DFT results

compound & space group & system & functional & remark & substitution energy E$_{sub}$ [eV] \\
\hline
SnGe$_{13}$ (tin germanide) & P1 & As$_{Ge}$ center (site 12 of 13), 1 in every 26 substituted & PET-OMAD-S (machine-learned potential) & - & 0.4 \\
intermetallic Ir$_3$Ni & P4/mmm & Pd$_{Ni}$ center, 1 in every 8 substituted & TM & doubtful: it includes the strain energy of another functional's geometry & 0.6 \\
Mg2ScPd2 & P-3m1 & Ag substituting for Mg, 1 in 12 & r2SCAN & - & 0.5 \\
Zr$_2$NiCu$_3$Si$_4$ (zirconium nickel copper silicide) & P-4m2 & Pd$_{Cu}$ center (site 1 of 3), 1 in every 12 substituted & PBEsol & - & -0.5 \\
intermetallic Hf$_4$FeGa & P4/mcc & Sn$_{Ga}$ center, 1 in every 4 substituted & HSE06 & - & 0.1 \\
Ba$_2$CuN$_2$ (barium copper nitride) & I4/mmm & Sr$_{Ba}$ center, 1 in every 10 substituted & r2SCAN & - & -0.1 \\
Hf2TiPd4As4 & P1 & Sc substituting for Hf (15-fold site), 1 in 6 & MS0 & doubtful: it includes the strain energy of another functional's geometry & -0.6 \\
HfRh4Ga3 & P4/mmm & Zn substituting for Ga (site 2 of 3), 1 in 12 & SOGGA & doubtful: it includes the strain energy of another functional's geometry & 0.2 \\
hexagonal germanium(II) selenide & - & Sn$_{Ge}$ center (site 1 of 2), 1 in every 16 substituted & rev-vdW-DF2 & - & -0.2 \\
intermetallic LaIrAl$_2$ & R3m & Ni$_{Ir}$ center, 1 in every 16 substituted & r2SCAN & - & 1.3 \\
Ti$_2$IrGe$_2$ (titanium iridium germanide) & C2/m & Sb$_{Ge}$ center (4-fold site), 1 in every 12 substituted & r2SCAN+D3(BJ)-ATM & - & 1.1 \\
Zr$_2$MnIr$_2$NiAl$_2$ & P-4m2 & Mo$_{Zr}$ center, 1 in every 8 substituted & HSE06 & doubtful: it includes the strain energy of another functional's geometry & 1.5 \\
cubic ZnIrBa2O6 & Fm-3m & Cl substitutional on O, 1-in-18 replacement & r2SCAN+D3(BJ)-ATM & not the ground state; doubtful: it includes the strain energy of another functional's geometry & 1.8 \\
Mn$_3$Fe$_2$Ge$_3$ (manganese iron germanide) & P6$_3$/mcm & Mo$_{Fe}$ center, 1 in every 8 substituted & r2SCAN+rVV10 & - & 0.1 \\
cadmium indium oxide (CdIn$_2$O$_4$) & I4$_1$/amd & Y$_{Cd}$ center, 1 in every 4 substituted & LDA & doubtful: it includes the strain energy of another functional's geometry & -5.1 \\
TaMo$_3$S$_4$Te$_4$ & Pm & Sb$_{Te}$ center (site 3 of 4), 1 in every 8 substituted & rev-vdW-DF2 & doubtful: it includes the strain energy of another functional's geometry & 1.0 \\